gaseous Hf(NHtBu)(OMe)3, name: (tert-butylamido)trimethoxohafnium by ωB97M-V//ωB97X-D3(BJ) (remark: the ion is at best metastable) → Hf 6s share of the extra electron's orbital in the relaxed anion 28 %, Hf 5d share of the extra electron's orbital in the relaxed anion 26 %, share of the extra electron's orbital in the relaxed anion that lies outside the free atoms' occupied shells 32 %, root-mean-square radius of the extra electron's orbital in the relaxed anion 2.9 Å
ZnEt2 adsorbed on fluorinated bixbyite Y2O3(111), with 9.3 F per nm², non-dissociative adsorption, θ = 0.52 nm⁻² by r²SCAN+rVV10 (remark: one of several forms of this termination) → shortest bond from adsorbate C to surface Y 2.99 Å, shortest bond from adsorbate H to surface Y 2.46 Å, shortest bond from adsorbate Zn to surface O 2.06 Å, largest change in Zn-C bond length on adsorption 0.066 Å
aqueous-phase scission of the indium–oxygen bond in InF2(H2O)-OIn(OH)2(H2O) (a molecular model for In2O3) by HF, 3 additional explicit waters, etchant concentration 1 mol/L, via initial coordination of the entering group to the metal by ωB97M-V/C-PCM//B3LYP-D4 (remark: this method missed its lab check; the metal has fewer neighbors than in many solids, so may react far more easily than its film; the metal may hold too few waters; ωB97M-V's barriers on metals are below measured ones; forms with a further bridge, which can be much lower, were left out) → log10 of the Eyring rate per bond in s⁻¹ (25 °C, 1 mol/L of etchant) 2.8
alpha-quartz SiO2 (space group P3221), K interstitial (K_i), charge 0, spin 1/2, about C1 symmetry, nucleus: O with 2 Si at 1.58 to 1.68 Å, 1.68 Å from the atom with the most spin by HSE06 hybrid DFT (remark: this charge is never the stable one) → isotropic ¹⁷O hyperfine coupling a -136 MHz, axial ¹⁷O hyperfine coupling b (A∥ = a + 2b) -14.3 MHz, quadrupole coupling eQVzz/h of ¹⁷O -4.34 MHz, field-gradient asymmetry η 0.55, net spin on the atom (in its Voronoi cell) 0.105 electrons, net s spin on the atom (in its PAW sphere) 0.015 electrons
a-In–Ga–Zn–O with cation ratio In:Ga:Zn = 5:1:6, Zn atom (bonded to 4 O; 3.30 Å from the defect) at an O vacancy (charge 0; the missing O was bonded to 2 In and 1 Ga; nearest metals In at 1.6 Å, Ga at 1.7 Å, In at 2.4 Å, Zn at 3.3 Å and In at 3.6 Å) by r2SCAN meta-GGA (remark: such values missed their lab check; a learned potential made the glass; it may ionize in a larger cell) → quadrupole coupling C_Q of ⁶⁷Zn 31.2 MHz, field-gradient asymmetry η 0.22
bare tetragonal SrTiO3(001), SrO-ended, ordered monolayer of the phosphonic acid C6H7O3P (R-PO(OH)2 → RPO3H* + H*, R = phenyl, H* on a surface anion) by BEEF-vdW on rev-vdW-DF2 geometries (remark: not checked against measurements; a small difference, which magnifies errors; at one density or more, protons moved, so the layer isn't quite the equation's product; at one density or more, includes a rearrangement of the surface) → reaction energy per added molecule (on going from 2.20 to 3.30 per nm², negative if favourable) -1.4 eV
the reaction HCOOH* → CHOH* + O* on Mo(110) precovered with 2.7 N(CH3)2 per nm², 1.12 nm² cell by harmonic transition-state theory on optB88-vdW//rev-vdW-DF2 (remark: the same calculation in rev-vdW-DF2 missed its lab check on clean surfaces' barriers; the barrier may be too high, as the path starts above the reactants' lowest state) → log10 of the forward rate constant in s⁻¹ (200 °C) 10.3, log10 of the forward rate constant in s⁻¹ (300 °C) 10.9, log10 of the forward rate constant in s⁻¹ (400 °C) 11.3, log10 of the backward rate constant in s⁻¹ (300 °C, per site at unit coverages) -1.3
a-InGaZnO4 at a low density of 5.24 g/cm³, O atom (neighbours Zn at 1.95 Å (which has 4 O), Zn at 1.95 Å (4 O), In at 2.14 Å (6 O), In at 2.29 Å (4 O); 3.68 Å from the defect) at an O vacancy holding one H (charge -1; as H on metal; the missing O was bonded to 2 In and 1 Zn; nearest metals In at 1.5 Å, In at 1.8 Å, Zn at 2.1 Å, Ga at 3.3 Å and Zn at 3.5 Å) by r2SCAN meta-GGA (remark: such values missed their lab check; a learned potential made the glass; it may ionize in a larger cell; metals trap two of the electrons, and in HSE06 such forms are almost never as stable as charge +1) → quadrupole coupling C_Q of ¹⁷O -1.85 MHz, field-gradient asymmetry η 0.53
single Au impurity in carbon-doped silicon oxide (SiCOH) with 25% CH2 bridging, charge state q = 0, arithmetic mean over cells by DD-PBE0 on r²SCAN geometries (remark: not checked against measurements; the glass is a bond-switching model) → barrier to migrate 10 Å from its lowest site 0.68 eV
reactant complex of the gas-phase protolysis ScCp3 + CH3OH → Sc(CH3O)Cp2 + CpH, spin-zero state by ωB97X-D3(BJ) → Sc-C distance (bond that the reaction breaks) 2.45 Å, Sc-C Mayer bond order (bond that the reaction breaks) 0.77, H-O distance (bond that the reaction breaks) 1.00 Å, H-O Mayer bond order (bond that the reaction breaks) 0.80, Sc-O distance (bond that the reaction forms) 2.20 Å, Sc-O Mayer bond order (bond that the reaction forms) 0.39
clean anatase TiO2(101), C atom (bonded to 3 H and N; one of 4 alike) of intact adsorbed SiMe2(NMe2)2, adsorbate coverage of 0.86 per nm² by r²SCAN ΔSCF on r²SCAN+rVV10 geometries (remark: its lab check passed, but had no case like this) → core-level C 1s binding energy (from the vacuum level of the adsorbate-free surface, calibrated to one measured line) 290.84 eV
SiCl2N(CH3)2 on Si/Ti-terminated Ti5Si3(0001) by rev-vdW-DF2 (remark: the program warned about an electronic state) → net Bader charge on the adsorbate -0.84 e, work function change on adsorption (one adsorbate per 1.44 nm²) -0.35 eV, highest harmonic wavenumber of the adsorbate 3031 cm-1
ZnO, S-Na pair (SO–NaZn), charge 0, spin 1/2, about C3v symmetry, nucleus: O with 4 Zn at 1.96 to 1.98 Å, 3.21 Å from the atom with the most spin, mean of 3 alike by DD-PBE0 on HSE06 geometries (remark: this charge is never the stable one) → isotropic ¹⁷O hyperfine coupling a -8.16 MHz, axial ¹⁷O hyperfine coupling b (A∥ = a + 2b) -8.65 MHz, net spin on the atom (in its Voronoi cell) 0.050 electrons
first intermediate in the aqueous cleavage of the Si-Si bond of SiF3-Si(GeH3)3 (a cluster model of SiGe) by OH⁻, 3 further explicit waters, etchant at 1 mol/L, associative path; at this point: adduct by B3LYP-D4/C-PCM → Si-Si distance (bond to the leaving group) 2.351 Å, Si-O distance (new bond) 1.673 Å, angle between the new bond and the bond to the leaving group 122 degrees
Al3Sc (space group Pm-3m), randomly placed Si atoms on Al sites, concentration 4% on the aluminum sublattice, 2.9 per 100 sites overall, frozen ions, orientationally averaged by LDA + Kubo-Greenwood on PBEsol geometries (remark: over 15% unsure, as the sampled cells differ; the extrapolation to zero broadening is over 20% unsure) → residual resistivity 5.1 μΩ cm, residual resistivity per defect concentration 1.8 μΩ cm per % of sites
the gas-phase dissociative ionization e⁻ + Pt(OH)(Me-amd) → Pt(OH)⁺ + Me-amd + 2 e⁻, Me-amd: N,N'-dimethylacetamidinato by r²SCAN-D4//ωB97X-D3(BJ) (remark: not checked against measurements) → thermochemical threshold energy at 0 K 13.14 eV
Ta2C (space group P-3m1), vacancy-mediated Ge diffusion, Ta-site species + V_Ta pair, chemical-potential range cut off by elemental precipitation or spontaneous vacancies, stability against other compounds not imposed by RPBE on r²SCAN geometries (remark: the same calculation in r2SCAN missed its lab check; diffusion in real samples may be far faster) → activation energy of diffusion with equilibrium vacancies (Ta-rich) 7.94 eV, activation energy of diffusion with equilibrium vacancies (C-rich) 6.94 eV
3C-SiC (space group F-43m), Ag on Si's site, net spin 2 μB at charge -1 and 1 μB at charge -2 by HSE06 + one-dimensional multiphonon theory (remark: the spin is unsure; such values missed their lab check badly, and real capture can be far faster) → direct multiphonon capture cross-section at 300 K (electron capture at charge -1) 3.6e-17 cm², direct multiphonon capture cross-section at 150 K (electron capture at charge -1) 1.2e-17 cm², direct multiphonon capture cross-section at 450 K (electron capture at charge -1) 5.2e-17 cm², direct multiphonon capture coefficient at 300 K (electron capture at charge -1) 7.5e-10 cm³/s, activation energy of the capture cross-section near 300 K (electron capture at charge -1) 0.03 eV
a-In–Ga–Zn–O with cation ratio In:Ga:Zn = 2:1:3, Zn atom (bonded to 4 O; 2.91 Å from the defect) at an O vacancy holding one H (charge +1; as H on metal; the missing O was bonded to 2 In and 2 Zn; nearest metals Zn at 2.0 Å, In at 2.3 Å, In at 2.3 Å, Zn at 3.0 Å and Zn at 3.1 Å) by HSE06 on r²SCAN geometries (remark: such values missed their lab check; a learned potential made the glass) → quadrupole coupling C_Q of ⁶⁷Zn 18.9 MHz
Si(111)–CH3, one impact of a neutral 25 eV Ar atom, θi = 0°, aimed at a spot 0.1 Å from the highest-lying Si atom, trajectory line 0.96 Å from H lying 2.3 Å above the top and 0.99 Å from H lying 2.3 Å above the top, T = 0 K, depth counted down from the host's highest atom, negative above it by r²SCAN molecular dynamics (remark: one trajectory, not a mean) → distance from the projectile to its nearest atom (at 112.8 fs) 2.51 Å, distance from the projectile to its nearest atom (at 153.6 fs) 2.90 Å, distance from the projectile to its nearest atom (at 194.1 fs) 3.00 Å, distance from the projectile to its nearest atom (at 234.5 fs) 3.18 Å, distance from the projectile to its nearest atom (at 275.1 fs) 3.35 Å
interstitial O near the interface of Al2O3 on 4H-SiC(0001), 5.0 Å into the 4H-SiC from interface 2, the C face, (000-1), of 4H-SiC against Al2O3, bonded to 1 C + 2 Si at charge +2, bonded to 3 Si at charge -2 by HSE06 hybrid DFT (remark: one site in one model; involves a charge that breaks a bond of the interface's own) → net spin moment (charge state -1) 1 μB, length of the O atom's shortest bond, to C (charge state -1) 1.389 Å, intrinsic atomic orbital (IAO) charge of the O atom (charge state -1) -0.65 e, largest Hirshfeld spin of one atom, on C (charge state -1) 0.56 μB
rutile SnO2, clean (110) surface, ordered monolayer of the phosphonic acid C2H7O3P (R-PO(OH)2 → RPO3H* + H*, R = ethyl, H* on a surface anion) by r²SCAN+rVV10 on rev-vdW-DF2 geometries (remark: not checked against measurements; sensitive to the slab's thickness; a small difference, which magnifies errors; at one density or more, not every molecule is bonded to the surface; at one density or more, a proton has passed between the heads, so the equation gives their average form) → reaction energy per added molecule (on going from 3.11 to 4.66 per nm², negative if favourable) -1.3 eV
(001)-oriented ferroelectric PbZr0.5Ti0.5O3 film (P4mm) sandwiched between short-circuited rhodium-terminated RhAl(001) electrodes, 16 cation planes thick, ending in (Zr,Ti)O2 below and PbO above, ordered alloy, CsCl-type RhAl strained to fit the film, abrupt single-domain model, polarized away from the top interface by PBEsol on r²SCAN+rVV10 geometries (remark: the same calculation in HSE06 missed its lab check; the electrode is strained by up to 5.2%; a band edge is near the Fermi level in r2SCAN+rVV10, so carriers may spill into the film) → electron barrier (interface that the polarization points away from) 1.38 eV, electron barrier (interface that the polarization points toward) -0.12 eV, hole barrier (interface that the polarization points away from) 1.04 eV, hole barrier (interface that the polarization points toward) 2.53 eV
monoclinic ZrO2 (space group P21/c), N-Hf pair (NO–HfZr), charge 0, spin 1/2, on the O site with 3 Zr at a mean 2.09 Å, about C1 symmetry, nucleus: O with 3 Zr at 2.05 to 2.15 Å, 2.83 Å from the atom with the most spin by HSE06 hybrid DFT (remark: this charge is never the stable one) → isotropic ¹⁷O hyperfine coupling a -5.44 MHz, axial ¹⁷O hyperfine coupling b (A∥ = a + 2b) -4.04 MHz, net spin on the atom (in its Voronoi cell) 0.024 electrons, net s spin on the atom (in its PAW sphere) 0.001 electrons, net p spin on the atom (in its PAW sphere) 0.019 electrons
bare bixbyite In2O3(111), etch step *OH + *OH → *O + H2O(g) (H2O forming from OH and a neighbouring OH; once the site has reacted with 2 HBr), 1.78 nm² cell by r²SCAN+rVV10 (remark: not checked against measurements; a better way to the gas may need less; the product is barely a minimum) → desorption energy of the gaseous product 1.33 eV
amorphous In-Ga oxide (In:Ga = 1:2), In atom (with a share of the trapped electrons; neighbours O at 2.18, 2.21, 2.25 and 2.56 Å; nearest metal In at 3.06 Å; 3.71 Å from the defect) at interstitial H (charge -1; as a hydroxyl; nearest metals Ga at 2.4 Å, In at 2.8 Å, Ga at 2.9 Å, Ga at 3.1 Å and Ga at 3.4 Å) by LAK ΔSCF on r²SCAN geometries (remark: not checked against measurements; a learned potential made the glass; metals trap two of the electrons, and in HSE06 such forms are almost never as stable as charge +1; without the cell's charged background, about 0.2 eV higher per unit of positive charge) → core-level In 3d binding-energy shift (relative to its element's mean in the defect-free film) -0.41 eV
Si vacancy with added H near the interface of SiO2 on Si0.75Ge0.25(001) strained to Si, d_int = 0.9 Å (in Si0.75Ge0.25, from interface #1) by HISS (remark: one site in one model; the passivant doesn't stay bonded at the defect; the defect moves or rebonds away from this site; includes a wider rearrangement of the stack; the same calculation in HSE06 missed its lab check) → transition level above valence band of Si0.75Ge0.25 (+1/0) 0.04 eV, transition level above valence band of Si0.75Ge0.25 (0/-1) 0.95 eV
AlN (space group F-43m), cleavage on the (111) plane, cleavage between adjacent Al and N planes spaced 1.89 Å apart by r2SCAN meta-GGA → density of broken bonds 12.1 per nm², longitudinal elastic stiffness along the plane's normal 477 GPa
gas-phase reaction Cr(CO)5(CNMe) → Cr(CO)5 + CNMe, CNMe: methyl isocyanide by a collision-limit estimate on PBE0-D3(BJ) (remark: not checked against measurements) → log10 of an upper bound on the high-pressure rate constant in s⁻¹ (200 °C) -3.9, log10 of an upper bound on the high-pressure rate constant in s⁻¹ (300 °C) 0.0, log10 of an upper bound on the high-pressure rate constant in s⁻¹ (400 °C) 2.7
SiCl4 adsorbed on Ru/Si-terminated CsCl-type RuSi(110) precovered with 16.5 Ru per nm², periodic surface cell of 0.97 square nanometres by optB88-vdW//rev-vdW-DF2 (remark: the same calculation in rev-vdW-DF2 missed its lab check on clean surfaces; the program warned about an electronic state; it binds differently on the clean surface) → change in adsorption energy from the clean surface (positive if weaker) -0.24 eV
clean (10-10) surface of InN, reaction GeH4(g) → GeH3* + H* (dissociative adsorption; GeH3 goes to the N atom and H to the In atom) at two top atoms that face each other across a trough (bare In and bare N), 1.61 nm² simulation cell by r²SCAN+rVV10 (remark: this method missed its lab check on barriers) → activation barrier (from the adsorbed state) 0.18 eV, transition-state energy (relative to the separated reactants) -0.27 eV, reverse barrier 1.25 eV, overall barrier (largest rise from any state to a later one) 0.18 eV
ZrO2 (Pca2₁) doped with Sn at 6.25% of the cation sublattice, (001) film with εxx = εyy = -2% in the film plane, one quasirandom Zr30Sn2O64 supercell, monodomain, index 1 for the long axis, index 3 for the polarization direction relative to fluorite by r²SCAN+rVV10 (remark: not checked against measurements) → elastic constant C44 93 GPa, elastic constant C55 98 GPa, elastic constant C66 145 GPa